Compound & Space group & Case & Theory & Enthalpy of deformation (1.4% strain in shear) [meV per atom] & Enthalpy of deformation (3.5% strain in shear) [meV per atom] & Enthalpy of deformation (7% strain in shear) [meV per atom] & Enthalpy of deformation (10.5% strain in shear) [meV per atom] & Enthalpy of deformation (14% strain in shear) [meV per atom] & Enthalpy of deformation (17.5% strain in shear) [meV per atom] \\
\hline
ZnO & #186 & wurtzite phase, sheared on the (0001) plane in the [1$\bar{1}$00] direction under 4 GPa constant confining pressure, remaining stresses relaxed, stress and strain measured from the hydrostatically compressed state & r2SCAN meta-GGA & 0.3 & 1.6 & 6.2 & 13.7 & 24.0 & 36.8 \\